| compound | symmetry | case | functional | remark | result | observed |
|---|---|---|---|---|---|---|
| hexagonal HfNi₆Al | P6̄m2, no. 187 | - | r²SCAN+rVV10 | - | average DOS within approximately ±0.2 eV of the Fermi level 0.931 states/eV per atom | - |
| orthorhombic AlNiCu₂ | Pmm2, no. 25 | lattice parameters set to IrNiCu₂ values | hybrid DFT (HSE06) | - | average DOS within approximately ±0.2 eV of the Fermi level 0.328 states/eV per atom; mean carrier speed at the Fermi energy 7.529 10⁵ m/s | - |
| NiCuGa | Amm2 | - | AM05 | - | average DOS within approximately ±0.2 eV of the Fermi level 0.380 states/eV per atom | - |
| rhombohedral CuGeSbTe | R3m, no. 160 | +2.4% [0001]/[112̄0] shear strain | DFT (r2SCAN) | - | average DOS within approximately ±0.2 eV of the Fermi level 0.179 states/eV per atom; mean carrier speed at the Fermi energy 4.948 10⁵ m/s; energy difference ΔE with respect to the unstrained lattice 1.199 meV per atom; shear stress 0.585 GPa | - |
| tetragonal Pd₄Se | P4̄2₁c, no. 114 | +1.2% strain applied along the [001] axis | OFR2 | - | average DOS within approximately ±0.2 eV of the Fermi level 0.474 states/eV per atom; energy difference ΔE with respect to the unstrained lattice 0.377 meV per atom; uniaxial stress (tension positive) 0.818 GPa | - |
| rhombohedral In₂B₃As₂Sb₃ | R3m, no. 160 | - | SG4 | - | average DOS within approximately ±0.2 eV of the Fermi level 0.202 states/eV per atom | - |
| L10 NiFe | - | +1% (110) biaxial strain | DFT (LDA) | - | average DOS within approximately ±0.2 eV of the Fermi level 0.604 states/eV per atom; mean carrier speed at the Fermi energy 4.692 10⁵ m/s; spin polarisation near the Fermi level -39.22 %; highest spin magnetic moment among all atomic sites 2.661 Bohr magnetons; energy difference ΔE with respect to the unstrained lattice 1.722 meV per atom; average in-plane stress (tensile positive) 2.341 GPa | unstrained Fe0.5Ni0.5 (alloy, Fm-3m): ordered moment = 2.54 μB (single crystal, for Fe, 300 K, disordered, neutron scattering) |
| Pt6InGe | I-42m | - | vdW-DF3-opt2 | - | average DOS within approximately ±0.2 eV of the Fermi level 0.519 states/eV per atom | - |
| CoBiS | Pmn21 | - | rev-vdW-DF2 | - | average DOS within approximately ±0.2 eV of the Fermi level 0.465 states/eV per atom | - |
| orthorhombic ordered W₀.₃₇₅Mo₀.₆₂₅ | Fmmm, no. 69 | - | WC | - | average DOS within approximately ±0.2 eV of the Fermi level 0.580 states/eV per atom | - |
| tetragonal RhAgCu₄ | P4/mmm, no. 123 | - | HISS | - | average DOS within approximately ±0.2 eV of the Fermi level 0.395 states/eV per atom | - |
| MgAg2Al2 | C2/m | +2.4% biaxial strain in the (001) plane | r²SCAN+SOC | - | average DOS within approximately ±0.2 eV of the Fermi level 0.228 states/eV per atom; average in-plane stress (tensile positive) 2.487 GPa | - |
| orthorhombic YPd | Cmcm, no. 63 | -1.2% strain applied along the [010] axis | DFT-PBEsol | - | average DOS within approximately ±0.2 eV of the Fermi level 0.654 states/eV per atom; mean carrier speed at the Fermi energy 4.841 10⁵ m/s; energy difference ΔE with respect to the unstrained lattice 0.872 meV per atom; uniaxial stress (tension positive) -1.197 GPa | - |
| Sn4CdTe5 | I4 | on the lattice of Sn4GeTe5 | MVS | - | average DOS within approximately ±0.2 eV of the Fermi level 0.082 states/eV per atom | - |
| tetragonal VPd₂Au | P4/mmm, no. 123 | +0.75% strain applied along the [100] axis | DFT (r2SCAN) | - | average DOS within approximately ±0.2 eV of the Fermi level 0.836 states/eV per atom; mean carrier speed at the Fermi energy 4.282 10⁵ m/s; energy difference ΔE with respect to the unstrained lattice 0.625 meV per atom; uniaxial stress (tension positive) 1.630 GPa | - |
| Hf4C2AsSe | P-6m2 | - | hybrid DFT (HSE06) | - | average DOS within approximately ±0.2 eV of the Fermi level 0.271 states/eV per atom | - |
| rhombohedral ordered ScP₀.₅As₀.₅ | R3̄m, no. 166 | - | hybrid DFT (HSE06) | - | average DOS within approximately ±0.2 eV of the Fermi level 0.084 states/eV per atom | - |
| orthorhombic ZnY₃N | Pmmm, no. 47 | lattice parameters set to MgY₃N values | DFT-PBEsol | - | average DOS within approximately ±0.2 eV of the Fermi level 0.776 states/eV per atom; intraband plasma frequency ω_p (isotropic average) 3.164 eV; product of resistivity and electron mean free path, averaged over directions 18.77 10⁻¹⁶ Ω m² | - |
| tetragonal Hf₂Zr₂CN₃ | P4/mmm, no. 123 | lattice parameters set to Hf₂Nb₂CN₃ values | DFT-PBEsol | - | average DOS within approximately ±0.2 eV of the Fermi level 0.258 states/eV per atom | - |
| Mo₂GaC MAX phase | P6₃/mmc, no. 194 | +2% (0001) biaxial strain, out-of-plane dimension fixed | DFT (LDA) | - | average DOS within approximately ±0.2 eV of the Fermi level 0.581 states/eV per atom; energy difference ΔE with respect to the unstrained lattice 13.43 meV per atom; average in-plane stress (tensile positive) 8.180 GPa | - |
| CrFeCoSn | F-43m | - | DFT (r2SCAN) | doubtful: the cells may be in different spin or electronic states, so their differences needn't come from the stated change | average DOS within approximately ±0.2 eV of the Fermi level 0.669 states/eV per atom; mean carrier speed at the Fermi energy 2.870 10⁵ m/s; spin polarisation near the Fermi level 31.54 %; highest spin magnetic moment among all atomic sites 3.105 Bohr magnetons | - |
| hexagonal NbMoCN | P6̄m2, no. 187 | - | hybrid DFT (HSE06) | - | average DOS within approximately ±0.2 eV of the Fermi level 0.267 states/eV per atom | - |
| Zr2SiSb3 | P-4m2 | - | DFT-PBEsol | - | average DOS within approximately ±0.2 eV of the Fermi level 0.306 states/eV per atom; modulus of rigidity (Hill average) 69.01 GPa; polycrystalline Young's modulus (Hill) 169.9 GPa; single-crystal elastic constant C11 181.4 GPa; single-crystal elastic constant C12 72.85 GPa; single-crystal elastic constant C13 55.75 GPa | - |
| trigonal HfMoC | P31m, no. 157 | - | WC | - | average DOS within approximately ±0.2 eV of the Fermi level 0.595 states/eV per atom | - |
| trigonal TiSTe | P3̄m1, no. 164 | -3% (0001) biaxial strain | r²SCAN+rVV10 | - | average DOS within approximately ±0.2 eV of the Fermi level 0.438 states/eV per atom; energy difference ΔE with respect to the unstrained lattice 17.64 meV per atom; average in-plane stress (tensile positive) -4.326 GPa | - |
| Mg2NiCu | Fm-3m | - | DFT-PBEsol | - | average DOS within approximately ±0.2 eV of the Fermi level 0.421 states/eV per atom; mean carrier speed at the Fermi energy 7.851 10⁵ m/s; modulus of rigidity (Hill average) 37.93 GPa; polycrystalline Young's modulus (Hill) 99.33 GPa; single-crystal elastic constant C11 105.5 GPa; single-crystal elastic constant C12 77.57 GPa | - |
| tetragonal Ti₄NiCu₃ | P4mm, no. 99 | - | DFT (LDA) | - | average DOS within approximately ±0.2 eV of the Fermi level 0.621 states/eV per atom | - |
| rhombohedral Na₃VH₆ | R3̄, no. 148 | - | hybrid DFT (HSE06) | doubtful: the run may have ended in a false, metastable or unconverged electronic or spin state | average DOS within approximately ±0.2 eV of the Fermi level 0.458 states/eV per atom; spin polarisation near the Fermi level 100 % | - |
| cubic Co₃Si | Pm3̄m, no. 221 | +0.75% (111) biaxial strain | DFT-PBEsol | - | average DOS within approximately ±0.2 eV of the Fermi level 1.395 states/eV per atom; mean carrier speed at the Fermi energy 1.898 10⁵ m/s; spin polarisation near the Fermi level -35.33 %; highest spin magnetic moment among all atomic sites 0.395 Bohr magnetons; energy difference ΔE with respect to the unstrained lattice 2.026 meV per atom; average in-plane stress (tensile positive) 4.055 GPa | - |
| YRuCu | Imma | -1% biaxial strain in the (001) plane | DFT (r2SCAN) | - | average DOS within approximately ±0.2 eV of the Fermi level 0.557 states/eV per atom; energy difference ΔE with respect to the unstrained lattice 2.039 meV per atom; average in-plane stress (tensile positive) -2.031 GPa | - |
| monoclinic Ta₂Cu | P2₁/m, no. 11 | - | DFT-PBEsol | - | average DOS within approximately ±0.2 eV of the Fermi level 0.938 states/eV per atom | - |
| L10 PdCd | - | - | DFT (r2SCAN) | - | average DOS within approximately ±0.2 eV of the Fermi level 0.253 states/eV per atom; mean carrier speed at the Fermi energy 10.97 10⁵ m/s; intraband plasma frequency ω_p (isotropic average) 7.200 eV; ω_p (basal plane) 6.339 eV; intraband plasma frequency ω_p (E ∥ c) 8.670 eV; product of resistivity and electron mean free path, averaged over directions 11.72 10⁻¹⁶ Ω m² | - |